DFT results

When a substitutional Al impurity at the Hf site in monoclinic HfO2 (charge -1) is calculated with hybrid DFT (HSE06), the minimum principal value of the onsite force-constant tensor Φii of the aluminum atom is 10.0 eV/Å², the Al self-force constant in the principal direction of intermediate stiffness is 11.7 eV/Å² and the on-site spring constant k_max of aluminum in the direction of greatest stiffness is 16.4 eV/Å².
We ran hybrid DFT (HSE06) on a substitutional Al impurity at the B site in cubic BP (neutral) and found that its isotropic on-site force constant of Al is 20.8 eV/Å².
When Al in an interstitial position in cubic BAs [F-43m] (charge +1) is calculated with DFT (r2SCAN) (remark: rough, as its electronic state depends on the k-points), the minimum principal value of the onsite force-constant tensor Φii of the aluminum atom is 14.5 eV/Å², the Al self-force constant in the principal direction of intermediate stiffness is 14.5 eV/Å² and the on-site spring constant k_max of aluminum in the direction of greatest stiffness is 16.0 eV/Å².
When a substitutional Al impurity at the Mg site in rock salt MgO (charge +1) is calculated with DFT (PBEsol), the isotropic on-site force constant of Al is 16.3 eV/Å².
We ran DFT (PBEsol) on a substitutional Al impurity at the In site in ZnInGaO4 [R3m] (ordered model, neutral) (remark: its small supercell probably lowers the symmetry) and found that its minimum principal value of the onsite force-constant tensor Φii of the aluminum atom is 10.3 eV/Å², its Al self-force constant in the principal direction of intermediate stiffness is 13.8 eV/Å² and its on-site spring constant k_max of aluminum in the direction of greatest stiffness is 13.9 eV/Å².
We ran hybrid DFT (HSE06) on zinc blende AlAs [F-43m] and found that its isotropic on-site force constant of Al is 10.2 eV/Å².
When interstitial Al in C [Fd-3m] (charge +2, 1 unpaired electron) is calculated with DFT (PBEsol) (remark: from a small supercell, whose images affect the defect strongly), the minimum principal value of the onsite force-constant tensor Φii of the aluminum atom is 35.5 eV/Å², the Al self-force constant in the principal direction of intermediate stiffness is 44.9 eV/Å² and the on-site spring constant k_max of aluminum in the direction of greatest stiffness is 68.9 eV/Å².
We ran DFT (r2SCAN) on a substitutional Al impurity at the Zn site in wurtzite ZnO [P63mc] (charge +1) and found that its minimum principal value of the onsite force-constant tensor Φii of the aluminum atom is 23.9 eV/Å², its Al self-force constant in the principal direction of intermediate stiffness is 25.2 eV/Å² and its on-site spring constant k_max of aluminum in the direction of greatest stiffness is 25.2 eV/Å².
When a substitutional Al impurity at the Ge site in zinc blende GeSi (ordered model, charge -1) is calculated with hybrid DFT (HSE06), the isotropic on-site force constant of Al is 11.8 eV/Å².